| Crystal | Space group | Case | Theory | Remark | Result |
|---|---|---|---|---|---|
| Co2Ir(001) surface | C2/m | film thickness 11.6 Å | r2SCAN | - | specific surface energy 2.46 J/m^2 |
| HfLi2Cl6 | - | bromine-on-chlorine substitution (Br_Cl) in a sheet, 1 out of 24 | r2SCAN | - | energy of substitution 0.49 eV |
| Nb6Mg3O11 | P-3m1 | gadolinium-on-niobium substitution (Gd_Nb), 1 out of 12 | r2SCAN | doubtful: it includes the strain energy of another functional's geometry | energy of substitution 0.59 eV |
| ordered TiP0.5Sb0.5 | P6_3/mmc | germanium-on-antimony substitution (Ge_Sb), 1 out of 8 | HISS | - | D(E) averaged from about 0.4 eV below to about 0.4 eV above EF 0.335 states/eV per atom |
| Al2Cu4AgNi(11-20) surface | R3m | film thickness 10.3 Å | HSE06 | - | work function Φ 4.67 eV |
| IrZn8 | I4/mmm | (100) surface, 12.2 Å film | r2SCAN | - | average nearest-neighbor distance ⟨dNN⟩ 2.627 Å; z_max − z_min of the slab's atomic positions 10.87 Å; minimum nearest-neighbour distance 2.576 Å |
| Cu2GeS3 | Imm2 | - | r2SCAN | - | D(E) averaged from about 0.4 eV below to about 0.4 eV above EF 0.108 states/eV per atom |
| Hf4AuS8 | F-43m | (001) surface, 5.2 Å film | r2SCAN | - | D(E) averaged from about 0.2 eV below to about 0.2 eV above EF 0.488 states/eV per atom |
| MnPdTe4 | - | (010) film, about 8 Å thick ({11-20} on the underlying hexagonal axes), with Cd for the outermost Mn | HSE06 | - | D(E) averaged from about 0.2 eV below to about 0.2 eV above EF 0.377 states/eV per atom; largest atomic spin magnetic moment 3.709 μ_B |
| PuK2Cl6(001) surface | C2/m | film thickness 12.0 Å | HSE06 | doubtful: the cells may differ in a second way, such as a distortion that only some of them made, so their differences needn't come from the stated change | E_vac − E_CBM 4.77 eV |
| Ni2Pd2Fe3 | P-1 | - | HSE06 | doubtful: the cells may be in different spin or electronic states, so their differences needn't come from the stated change | D(E) averaged from about 0.4 eV below to about 0.4 eV above EF 0.392 states/eV per atom; spin polarization P close to the Fermi level -47.05 %; largest atomic spin magnetic moment 3.338 μ_B |
| ZrCr2Al4 | I4/mmm | (101) surface, 7.9 Å film | r2SCAN | - | work function Φ 4.58 eV |
| TiZrHf3Se9Cl | - | 2D form, widely separated impurity pair | PBEsol | - | work function Φ 4.96 eV |
| Cd3PbSe2Te2(010) surface | Amm2 | film thickness 5.0 Å | HSE06 | - | calculated electronic band gap 1.49 eV |
| Sn2Ni(010) surface | Pnma | film thickness 6.0 Å | TM | doubtful | D(E) averaged from about 0.2 eV below to about 0.2 eV above EF 0.679 states/eV per atom |
| Y2Sb | I4/mmm | silicon-on-antimony substitution (Si_Sb), 1 out of 10 | HSE06 | - | D(E) averaged from about 0.4 eV below to about 0.4 eV above EF 0.871 states/eV per atom |
| Cu4PtSr | P-6m2 | calcium-on-strontium substitution (Ca_Sr), 1 out of 6 | PBEsol | - | energy of substitution -0.33 eV |
| Ba2Pt3 | C2/c | neutral Pt vacancy (site 1 of 2), 30-atom cell, Ba-rich | PET-OMAD-S (machine-learned potential) | - | energy of formation 0.49 eV |
| In3GaP4 | I-42m | neutral Ga-on-In antisite (site 1 of 2), 32-atom cell, from the pure elements | HSE06 | doubtful: it includes the strain energy of another functional's geometry | energy of formation -0.12 eV |
| HfMoO4 | Cmmm | - | PBEsol | - | D(E) averaged from about 0.2 eV below to about 0.2 eV above EF 0.339 states/eV per atom; spin polarization P close to the Fermi level 98.81 %; largest atomic spin magnetic moment 1.252 μ_B |
| Y5Te(110) surface | P4/mmm | film thickness 10.7 Å | r2SCAN | - | average nearest-neighbor distance ⟨dNN⟩ 3.255 Å; z_max − z_min of the slab's atomic positions 8.755 Å; minimum nearest-neighbour distance 3.173 Å |
| RuMo2Ti2 | I4/mmm | zirconium-on-titanium substitution (Zr_Ti), 1 out of 10 | PBEsol | - | energy of substitution 0.47 eV |
| Mg3MoN4 | C2/m | (001) surface, 12.1 Å film | HSE06 | - | specific surface energy 1.07 J/m^2 |
| PtRhSi | F-43m | neutral platinum-on-rhodium antisite defect (Pt_Rh), relative to the pure elements, supercell of 48 atoms | WC | doubtful: it includes the strain energy of another functional's geometry | energy of formation -0.05 eV |